| compound | symmetry | case | theory | V/N [Å³ per atom] |
|---|---|---|---|---|
| Zr5Ge3 | P63/mcm | +1% biaxial strain in the (0001) plane | DFT-r2SCAN | 20.2 |
| PtP | R3̄m, rhombohedral | -1.5% (0001) biaxial strain | DFT-PBEsol | 16.0 |
| Ca2MgZnN | P4/mmm | - | DFT-PBEsol | 20.0 |
| Sn₂Ge₂Si₃ | R3m, rhombohedral | +0.8% (0001) biaxial strain | DFT-r2SCAN | 25.1 |